Calculated properties

1. Sr₂Ca₂As₂O [Cmm2, no. 35], +2% equibiaxial strain in (100), other strain components zero: rev-vdW-DF2 electron band mass 0.29 m_0
2. AlBNP [P3m1]: DFT-LDA mean density of states in a window of roughly ±0.2 eV centred on E_F 0.202 states/eV per atom
3. Ti₅SnN₆ (titanium tin nitride) [C2/m, no. 12], ε_biax = +4.5% in the (001) plane: DFT (PBE) unit cell dimension a 16.57 Å, lattice constant b 3.187 Å, lattice parameter c 5.261 Å, calculated density 5.661 g cm⁻³, average nearest-neighbor distance ⟨d_NN⟩ 2.169 Å, shortest bond length from Ti to its first coordination sphere 2.117 Å
4. Fe7NiB4 [Amm2], at 10 GPa: r2SCAN meta-GGA mean density of states in a window of roughly ±0.4 eV centred on E_F 0.470 states/eV per atom, degree of spin polarisation around E_F -32.70 %, maximum site-projected spin moment 2.442 μB
5. Ta₃Ge₄Si₂ [C222, no. 21], uniaxially strained by +2% along [001]: r2SCAN meta-GGA (remark: doubtful) strain energy 7.646 meV per atom
6. rutile vanadium dioxide [P4₂/mnm, no. 136]: DFT (PBE) net magnetization 0.33 Bohr magnetons per atom
7. Ba₂EuGe₂ (barium europium germanide) [P4₃2₁2, no. 96]: PBE+U cell volume per atom 33.2 Å³ per atom
8. Sr₂ScTaO₆ (strontium scandium tantalum oxide) [P4/mmm, no. 123], +1.8% shear, axes [110] and [001]: DFT (PBEsol) (remark: doubtful) harmonic average of the effective mass of holes over crystal directions 1.436 m_0
9. Zn2InAl3O8 [R-3m]: DFT (PBE) harmonic average of the effective mass of holes over crystal directions 1.786 m_0
10. MgCoO2 [P3m1]: DFT (PBEsol) (remark: not the ground state) maximum site-projected spin moment 2.525 μB
11. Ge₅S₄Se₆ [P3̄m1, no. 164], ε_biax = +2.4% in the (0001) plane: rev-vdW-DF2 cell volume per atom 22.1 Å³ per atom
12. MgZn5S6 [Cm]: RPBE+D3 theoretical electronic band gap 2.36 eV
13. In3ScO6 [R-3], R-3 order with 12% unlike pairs: PW91 (remark: doubtful: it includes the strain energy of another functional's geometry) energy per atom referenced to the R3 atomic arrangement -6.454 meV per atom
14. GeSb₂Se₂Te₂ [Imm2, no. 44], at 2 GPa: DFT (PBE) cell volume per atom 29.4 Å³ per atom
15. Cu3BiS3 [P212121], -1.2% biaxial strain in the (100) plane: DFT (PBE) maximum first-shell bond length around sulfur 2.618 Å, out-of-plane strain normal to (100) 1.138 %
16. LaAlO3 [P3m1]: SevenNet-0+D3(BJ) (machine-learned potential) lowest zone-center optical phonon frequency (negative if imaginary) 98.81 cm-1
17. W-Fe compound W₃Fe [R3̄m, no. 166]: revPBE mean density of states in a window of roughly ±0.2 eV centred on E_F 0.761 states/eV per atom, mean Fermi speed 4.578 10⁵ m/s, degree of spin polarisation around E_F 30.93 %, maximum site-projected spin moment 2.180 μB
18. InGa2Al3N6 [P3m1], -2.4% biaxial strain in the (11-20) plane: DFT (PBEsol) cell volume per atom 11.2 Å³ per atom
19. Zr₂Ti₂VN₅ (zirconium titanium vanadium nitride) [R3̄m, no. 166], ε_biax = +0.8% in the (0001) plane: r²SCAN+rVV10 mean density of states in a window of roughly ±0.2 eV centred on E_F 0.473 states/eV per atom
20. Sn₃SSe₅ [P3m1, no. 156], uniaxially strained by -3% along [0001]: PBE+D3(BJ) (remark: doubtful: the gap is so narrow that the bands may be inverted) electron band mass 0.25 m_0
21. HfZrNb2O8 [Amm2], -1% biaxial strain in the (001) plane: PET-MAD-S 1.6 (machine-learned potential) strain energy 3.901 meV per atom, ⟨σ_∥⟩ (tension positive) -5.851 GPa
22. NaAgO (sodium silver oxide) [I4/mmm, no. 139]: LAK electron band mass 0.58 m_0
23. MgZnO₂ (magnesium zinc oxide) [Pmn2₁, no. 31], uniaxially strained by +2% along [010]: rigid-ion Morse (force field) cell volume per atom 12.4 Å³ per atom
24. MgPbO₂ (magnesium lead oxide) [P4mm, no. 99]: r²SCAN+rVV10 (remark: doubtful) harmonic average of the effective mass of holes over crystal directions 1.191 m_0